Simulation summary

| crystal | system | theory | remark | d_min(In–Se) for In with CN = 4 [Å] | max d(In-Se) for CN(In) = 4 [Å] | d_min(In–Se) for In with CN = 6 [Å] | max d(In-Se) for CN(In) = 6 [Å] |
|---|---|---|---|---|---|---|---|
| In2Se3 monolayer (α-In2Se3 type) | at -2% biaxial strain, relaxed from a polar start, fourfold metal below and sixfold above | r2SCAN+rVV10 | not checked against measurements; another form is lower than the polar one | 2.51 | 2.62 | 2.65 | 2.85 |